First-principles data

According to harmonic transition-state theory on rev-vdW-DF2, the reaction Ti(NH2)F2* → Ti(NH2)F* + F* on N/Ti-terminated TiN(100) (remark: this method missed its lab check on barriers) has a log10 k_fwd (s⁻¹) at 200 °C of -2.0, a log10 k_fwd (s⁻¹) at 300 °C of 0.6, a log10 k_fwd (s⁻¹) at 400 °C of 2.4 and a log10(k_rev/s⁻¹) at 300 °C, per site at unit coverages of 5.9.
At the harmonic transition-state theory on RPBE//rev-vdW-DF2 level, the conversion of IrCl3* + H* into IrCl2* + HCl* on the Si-terminated IrSi(011) slab (bulk cell with b < a < c) (remark: a bond is so stretched that an adsorbate may be little more than its pieces; a lower path, on which other bonds change too, may exist) shows a log10 of the forward rate constant in s⁻¹ at 200 °C, per site at unit coverages of 4.8, a log10 of the forward rate constant in s⁻¹ at 300 °C, per site at unit coverages of 6.4 and a log10 of the forward rate constant in s⁻¹ at 400 °C, per site at unit coverages of 7.4.
At the harmonic transition-state theory on r2SCAN+rVV10//rev-vdW-DF2 level, bond scission in CCCCC* to give CCCC* and a carbon adatom on the Ru/Si-terminated (110) facet of RuSi in its CsCl-type phase (remark: the same calculation in rev-vdW-DF2 missed its lab check on barriers) shows a log10 k_fwd (s⁻¹) at 200 °C of -4.9, a log10 k_fwd (s⁻¹) at 300 °C of -1.8 and a log10 k_fwd (s⁻¹) at 400 °C of 0.3.
At the harmonic transition-state theory on RPBE//rev-vdW-DF2 level, the reaction Ru(C2H5)Cp(CO)2* → RuCp(CO)2* + C2H5* on Ru(0001) precovered with 1.9 (Cp) per nm² (1.59 nm² cell) (remark: may be too fast, as any rise to the separated fragments isn't counted; the reactant is unbound in this method, so this means little) shows a log10 k_fwd (s⁻¹) at 200 °C of 3.0, a log10 k_fwd (s⁻¹) at 300 °C of 4.7 and a log10 k_fwd (s⁻¹) at 400 °C of 5.9.
At the harmonic transition-state theory on r2SCAN+rVV10//rev-vdW-DF2 level, the reaction Si2H6* + Cl* → SiH3SiH2* + HCl* on Si-terminated TiSi(210) (axes b < c < a) (remark: the same calculation in rev-vdW-DF2 missed its lab check on barriers; an adsorbate has partly split; the barrier may be too low, as DFT didn't follow the whole path; the barrier may be far too high, as the path may not begin at the reactant's lowest pose) shows a log10 of the forward rate constant in s⁻¹ at 200 °C, per site at unit coverages of -9.9, a log10 of the forward rate constant in s⁻¹ at 300 °C, per site at unit coverages of -5.7 and a log10 of the forward rate constant in s⁻¹ at 400 °C, per site at unit coverages of -2.8.
At the harmonic transition-state theory on r2SCAN+rVV10//rev-vdW-DF2 level, the CH3C(C)CH* fragmentation step giving CH3CC* + CH* on a NiAl(110) slab with an Al/Ni mixed termination (remark: the same calculation in rev-vdW-DF2 missed its lab check on barriers) shows a log10 k_fwd (s⁻¹) at 200 °C of 1.9, a log10 k_fwd (s⁻¹) at 300 °C of 3.9, a log10 k_fwd (s⁻¹) at 400 °C of 5.3 and a log10(k_rev/s⁻¹) at 300 °C, per site at unit coverages of 3.5.
At the harmonic transition-state theory on rev-vdW-DF2 level, the MoO2I2 + Si → MoO2I + SiI reaction with all species adsorbed on Mo(110) (remark: this method missed its lab check on barriers) shows a log10 of the forward rate constant in s⁻¹ at 200 °C, per site at unit coverages of -2.4, a log10 of the forward rate constant in s⁻¹ at 300 °C, per site at unit coverages of 0.3 and a log10 of the forward rate constant in s⁻¹ at 400 °C, per site at unit coverages of 2.2.
At the harmonic transition-state theory on RPBE//rev-vdW-DF2 level, the elementary step CHCHCHCHCH* + * → CHCHCH* + C2H2* on Cu(111) shows a log10 k_fwd (s⁻¹) at 200 °C of -1.4, a log10 k_fwd (s⁻¹) at 300 °C of 1.1, a log10 k_fwd (s⁻¹) at 400 °C of 2.9 and a log10(k_rev/s⁻¹) at 300 °C, per site at unit coverages of 7.3.
According to harmonic transition-state theory on RPBE//rev-vdW-DF2, the surface reaction WBr5(ads) + SiI3(ads) → WBr4(ads) + SiBrI3(ads) on Si-terminated tetragonal WSi2(112) (remark: only an estimate, as no saddle converged) has a log10 of the forward rate constant in s⁻¹ at 200 °C, per site at unit coverages of -0.7, a log10 of the forward rate constant in s⁻¹ at 300 °C, per site at unit coverages of 1.7 and a log10 of the forward rate constant in s⁻¹ at 400 °C, per site at unit coverages of 3.3.
According to harmonic transition-state theory on optB88-vdW//rev-vdW-DF2, the reaction Ta(N(CH3)2)2(NH2)* → Ta(N(CH3)2)2* + NH2* on N-terminated ε-TaN(10-11) (remark: the same calculation in rev-vdW-DF2 missed its lab check on barriers) has a log10 k_fwd (s⁻¹) at 200 °C of 5.2, a log10 k_fwd (s⁻¹) at 300 °C of 6.6, a log10 k_fwd (s⁻¹) at 400 °C of 7.6 and a log10(k_rev/s⁻¹) at 300 °C, per site at unit coverages of 2.4.
At the harmonic transition-state theory on r2SCAN+rVV10//rev-vdW-DF2 level, the reaction C2H5* → C2H4* + H* on Al/Sc-terminated Al3Sc(111) (remark: the same calculation in rev-vdW-DF2 missed its lab check on barriers) shows a log10 k_fwd (s⁻¹) at 200 °C of 5.2, a log10 k_fwd (s⁻¹) at 300 °C of 6.7, a log10 k_fwd (s⁻¹) at 400 °C of 7.8 and a log10(k_rev/s⁻¹) at 300 °C, per site at unit coverages of 5.5.
At the harmonic transition-state theory on RPBE//rev-vdW-DF2 level, the surface reaction CHC* → C2* + H* on the Si-terminated PtSi(011) surface (axes b < a < c) shows a log10 k_fwd (s⁻¹) at 200 °C of -9.6, a log10 k_fwd (s⁻¹) at 300 °C of -5.7, a log10 k_fwd (s⁻¹) at 400 °C of -3.1 and a log10(k_rev/s⁻¹) at 300 °C, per site at unit coverages of 3.4.
At the harmonic transition-state theory on rev-vdW-DF2 level, the elementary step *SiCl → *Cl + *Si on Ir(111) (remark: this method missed its lab check on barriers) shows a log10 k_fwd (s⁻¹) at 200 °C of 3.0, a log10 k_fwd (s⁻¹) at 300 °C of 4.7, a log10 k_fwd (s⁻¹) at 400 °C of 5.9 and a log10(k_rev/s⁻¹) at 300 °C, per site at unit coverages of 9.3.
According to harmonic transition-state theory on optB88-vdW//rev-vdW-DF2, the reaction Cu(cyclo[CH2CH2CHCHCH2CHCHCH])* → Cu* + cyclo[CH2CH2CHCHCH2CHCHCH]* on Al-terminated θ-CuAl2(001) (remark: the same calculation in rev-vdW-DF2 missed its lab check on barriers; the saddle has no imaginary mode on a rigid slab; the surface itself rearranges) has a log10 k_fwd (s⁻¹) at 200 °C of 8.4, a log10 k_fwd (s⁻¹) at 300 °C of 9.2 and a log10 k_fwd (s⁻¹) at 400 °C of 9.8.
At the harmonic transition-state theory on rev-vdW-DF2 level, the reaction Mo(NH2)F2* → Mo(HF)(NH)F* on Mo/N-terminated β-Mo2N(001) (remark: this method missed its lab check on barriers) shows a log10 k_fwd (s⁻¹) at 200 °C of -2.0, a log10 k_fwd (s⁻¹) at 300 °C of 0.7, a log10 k_fwd (s⁻¹) at 400 °C of 2.6 and a log10(k_−1/s⁻¹), reverse step, T = 300 °C of 10.8.
At the harmonic transition-state theory on r2SCAN+rVV10//rev-vdW-DF2 level, the loss of one H atom from adsorbed PH3 to the Rh(111) surface, leaving PH2* and H* (remark: the same calculation in rev-vdW-DF2 missed its lab check on barriers; the saddle is mainly another motion than the bond's breaking; the slab's lower magnetic state isn't used) shows a log10 k_fwd (s⁻¹) at 200 °C of 11.4, a log10 k_fwd (s⁻¹) at 300 °C of 11.5, a log10 k_fwd (s⁻¹) at 400 °C of 11.6, a log10(k_rev/s⁻¹) at 300 °C, per site at unit coverages of 3.4 and a log10 γ at 300 °C, γ = reaction probability per gas-surface collision of 0.0.
According to harmonic transition-state theory on r2SCAN+rVV10//rev-vdW-DF2, the reaction SiCl3CH3* → CH3* + SiCl3* on Ni/Si-terminated NiSi(111) (remark: the same calculation in rev-vdW-DF2 missed its lab check on barriers; only an estimate, as no saddle converged) has a log10 k_fwd (s⁻¹) at 200 °C of -0.6, a log10 k_fwd (s⁻¹) at 300 °C of 1.4, a log10 k_fwd (s⁻¹) at 400 °C of 2.9, a log10(k_rev/s⁻¹) at 300 °C, per site at unit coverages of -10.2 and a log10 γ at 300 °C, γ = reaction probability per gas-surface collision of -10.9.
According to harmonic transition-state theory on r2SCAN+rVV10//rev-vdW-DF2, O atom transfer from adsorbed MoOI2 to the Si-terminated (112) surface of tetragonal MoSi2, leaving MoI2* (remark: the same calculation in rev-vdW-DF2 missed its lab check on barriers) has a log10 k_fwd (s⁻¹) at 200 °C of 8.5, a log10 k_fwd (s⁻¹) at 300 °C of 9.2, a log10 k_fwd (s⁻¹) at 400 °C of 9.8 and a log10(k_rev/s⁻¹) at 300 °C, per site at unit coverages of 4.1.
According to harmonic transition-state theory on optB88-vdW//rev-vdW-DF2, *CH3CH → *CH3C + *H on the Co/Si-terminated CoSi2(110) facet (remark: the same calculation in rev-vdW-DF2 missed its lab check on barriers; a much lower path may exist) has a log10 k_fwd (s⁻¹) at 200 °C of 0.5, a log10 k_fwd (s⁻¹) at 300 °C of 2.8, a log10 k_fwd (s⁻¹) at 400 °C of 4.4 and a log10(k_rev/s⁻¹) at 300 °C, per site at unit coverages of 5.4.
At the harmonic transition-state theory on RPBE//rev-vdW-DF2 level, the reaction CH3C* → CH3* + C* on Si/Ti-terminated C54-TiSi2(131) (axes a < b < c) (remark: the surface itself rearranges) shows a log10 k_fwd (s⁻¹) at 200 °C of -1.9, a log10 k_fwd (s⁻¹) at 300 °C of 0.8, a log10 k_fwd (s⁻¹) at 400 °C of 2.8 and a log10(k_rev/s⁻¹) at 300 °C, per site at unit coverages of 5.8.
At the harmonic transition-state theory on optB88-vdW//rev-vdW-DF2 level, the CH3C(CH)CH2 + O → CH3C(CH)CH + OH reaction with all species adsorbed on W(110) (remark: the same calculation in rev-vdW-DF2 missed its lab check on barriers) shows a log10 of the forward rate constant in s⁻¹ at 200 °C, per site at unit coverages of 0.0, a log10 of the forward rate constant in s⁻¹ at 300 °C, per site at unit coverages of 2.3, a log10 of the forward rate constant in s⁻¹ at 400 °C, per site at unit coverages of 3.9 and a log10(k_rev/s⁻¹) at 300 °C, per site at unit coverages of 8.3.
According to harmonic transition-state theory on optB88-vdW//rev-vdW-DF2, the reaction cyclo[CCHCHCHCH]* → cyclo[CCCHCHCH]* + H* on Si-terminated ZrSi2(021) (axes c < a < b) (remark: the same calculation in rev-vdW-DF2 missed its lab check on barriers) has a log10 k_fwd (s⁻¹) at 200 °C of 5.5, a log10 k_fwd (s⁻¹) at 300 °C of 6.9, a log10 k_fwd (s⁻¹) at 400 °C of 7.9 and a log10(k_rev/s⁻¹) at 300 °C, per site at unit coverages of 2.7.
According to harmonic transition-state theory on r2SCAN+rVV10//rev-vdW-DF2, the reaction NiF* → Ni* + F* on Ni-terminated δ-Ni2Si(100) (axes b < a < c) (remark: the same calculation in rev-vdW-DF2 missed its lab check on barriers; the saddle is mainly another motion than the bond's breaking) has a log10 k_fwd (s⁻¹) at 200 °C of 9.6, a log10 k_fwd (s⁻¹) at 300 °C of 10.2, a log10 k_fwd (s⁻¹) at 400 °C of 10.6 and a log10(k_rev/s⁻¹) at 300 °C, per site at unit coverages of 6.2.
According to harmonic transition-state theory on rev-vdW-DF2, CH2NH2(a) → CH2NH(a) + H(a) on the Si-terminated (10-12) face of NbSi2 (remark: this method missed its lab check on barriers) has a log10 k_fwd (s⁻¹) at 200 °C of 2.1, a log10 k_fwd (s⁻¹) at 300 °C of 4.0, a log10 k_fwd (s⁻¹) at 400 °C of 5.3 and a log10(k_rev/s⁻¹) at 300 °C, per site at unit coverages of 2.2.